Simulation summary

low-density amorphous InGaZnO₄ (5.53 g/cm³), O atom (bonded to 2 In and 1 Zn; 3.32 Å from the defect) at an O vacancy holding one H (charge -1; as H on metal; the missing O was bonded to 4 In; nearest metals In at 1.9 Å, In at 2.0 Å, In at 2.5 Å, In at 2.7 Å and Ga at 3.6 Å) | DFT-r2SCAN (remark: such values missed their lab check; a learned potential made the glass; metals trap two of the electrons, and in HSE06 such forms are almost never as stable as charge +1; includes a lasting rearrangement of the glass) | electric quadrupole coupling constant C_Q of the O-17 nucleus: 4.65 MHz | EFG asymmetry parameter η: 0.07
amorphous InGaZnO_x (In/Ga/Zn molar ratio 3/1/1), O atom (bonded to 3 In and 1 Zn; 3.48 Å from the defect) at an O vacancy (charge +2; the missing O was bonded to 2 In and 2 Zn; nearest metals In at 2.2 Å, In at 2.3 Å, Zn at 2.4 Å, Zn at 2.8 Å and Zn at 3.0 Å) | LAK on r2SCAN geometries (remark: such values missed their lab check; a learned potential made the glass; the sign means little, as η is near 1) | electric quadrupole coupling constant C_Q of the O-17 nucleus: -1.24 MHz